DFT results

1. Au$_3$AlO$_4$ (space group P-1, No. 2): HSE06 theoretical bandgap 0.45 eV
2. YMoSbO$_7$ (space group P6$_3$mc, No. 186): r²SCAN+rVV10 volume per atom 16.1 Å³/atom
3. Cu$_5$FeRh$_6$O$_{13}$ (space group P-6m2, No. 187): r²SCAN+U spin-spiral stabilization energy relative to the most stable collinear configuration 21.3 meV per magnetic atom, real-space periodicity of the spiral magnetic order 5 Å, departure from collinearity between the closest mutually rotated neighbouring moments in the spiral 60 degrees, spin-spiral rotation angle per unit length 766 ° per nm
4. Ag$_2$RhSiSe$_5$ (space group C2/m, No. 12): r²SCAN+rVV10 theoretical E$_g$ (direct) 0.64 eV
5. Na$_4$Ba$_8$IBr$_3$O$_{24}$ (space group Pm-3m, No. 221), (111) surface: r2SCAN surface formation energy 0.79 J/m^2
6. Sr$_2$Mn$_3$ZnGe$_4$ (space group P-4m2, No. 115): r2SCAN formation enthalpy -0.49 eV atom⁻¹
7. BiGaO3 (space group Pmc21): r2SCAN calculated density 8.37 g/cm³, cohesion energy 4.40 eV atom⁻¹
8. ReFePt2 (space group I4/mmm), double counting: fixed, kelvin: 600: r²SCAN+DMFT at 600 K with a fixed double counting, paramagnetic energy gap from paramagnetic DMFT 0.0 eV, largest equal-time local moment along one axis in DMFT 2.31 μB
9. Mn7Ir (space group Fm-3m), (111) surface: r2SCAN surface formation energy 1.76 J/m^2
10. Sr$_2$CaH$_6$ (space group P-62m, No. 189): r2SCAN modulus of rigidity (G) 34 GPa, Young modulus 82 GPa
11. MgBe$_2$H$_6$ (space group C2/c, No. 15): r2SCAN calculated density 1.03 g/cm³, energy above the convex hull of competing phases 18 meV per atom, cohesion energy 2.72 eV atom⁻¹
12. Mn$_5$CoGe$_2$ (space group Amm2, No. 38): r2SCAN volume per atom 13.8 Å³/atom
13. Y$_2$MoO$_5$ (space group C2/m, No. 12): r2SCAN calculated density 5.54 g/cm³, energy above the convex hull of competing phases 46 meV per atom, cohesion energy 6.73 eV atom⁻¹
14. LiMn$_2$Pd$_3$ (space group P2/m, No. 10): r2SCAN calculated density 8.39 g/cm³, energy above the convex hull of competing phases 0 meV per atom, cohesion energy 3.89 eV atom⁻¹, N(E$_F$) 0.24 per eV per atom
15. Cs$_{10}$Bi$_8$Cu$_4$S$_{19}$ (space group R3m, No. 160): r²SCANh theoretical E$_g$ (direct) 2.35 eV, calculated density 4.96 g/cm³, energy above the convex hull of competing phases 58 meV per atom
16. AuInHfO$_5$ (space group C2/c, No. 15): r2SCAN formation enthalpy -2.01 eV atom⁻¹
17. Ag$_4$MnO$_3$S (space group P1, No. 1): r²SCAN+rVV10 formation enthalpy -0.89 eV atom⁻¹
18. MnNb$_2$N$_3$ (space group P6$_3$22, No. 182): r2SCAN formation enthalpy -1.10 eV atom⁻¹
19. Sc2In (space group P63/mmc): the RPA on formation and cohesion (on r²SCAN's orbitals) cohesive energy E$_{coh}$ from ACFDT-RPA 3.83 eV atom⁻¹
20. Li$_2$BaCl$_4$ (space group I422, No. 97): r²SCAN0 volume per atom 24.9 Å³/atom
21. Mg$_5$Te$_4$S (space group P2$_1$, No. 4): HSE06 theoretical bandgap 3.42 eV
22. CuNbO$_4$ (space group P2$_1$/c, No. 14): r2SCAN formation enthalpy -1.80 eV atom⁻¹
23. ZnRh$_2$SiS$_6$ (space group P2$_1$/c, No. 14): r²SCAN+rVV10 magnetic moment per atom 0.00 Bohr magnetons per atom
24. K$_4$Si$_2$(OH)F$_{11}$ (space group P2$_1$2$_1$2$_1$, No. 19): HSE06 theoretical bandgap 8.17 eV
25. Ca2MnCuZn2Si2 (space group Pmmn): r2SCAN calculated density 4.26 g/cm³, energy above the convex hull of competing phases 28 meV per atom, cohesion energy 3.35 eV atom⁻¹, N(E$_F$) 0.41 per eV per atom
26. AlGe$_3$MoN$_5$ (space group P-3m1, No. 164): r2SCAN volume per atom 12.8 Å³/atom
27. FeZnGa (space group P-3m1): r2SCAN maximum local moment m$_{max}$ 2.69 μB, magnetisation μ$_{0M}$ 0.00 T, magnitude of the spin polarisation P at the Fermi energy 0.00 %, ferromagnetic stabilization energy relative to the lowest competing magnetic order -130 meV per magnetic atom
28. MgGe(BO$_3$)$_2$ (space group R-3, No. 148): r2SCAN calculated density 4.10 g/cm³, energy above the convex hull of competing phases -3 meV per atom, cohesion energy 5.98 eV atom⁻¹
29. iron vanadate (space group I4$_1$md, No. 109): HSE06 mean AM spin splitting at the HSE06 level 0.120 eV
30. CoPtGa$_2$O$_6$ (space group Ibca, No. 73): r²SCAN+U magnetic moment per atom 0.00 Bohr magnetons per atom
31. Pd$_3$Ge (space group I4/mmm, No. 139): r2SCAN magnetic moment per atom 0.00 Bohr magnetons per atom
32. Ni$_6$Fe$_{10}$O$_{21}$ (space group P-3, No. 147): r²SCAN+U B$_0$ 200 GPa